DFT results

r2SCAN run on tetragonal Pt9Pd2Mn (space group #123) finished: bulk modulus (K) = 240 GPa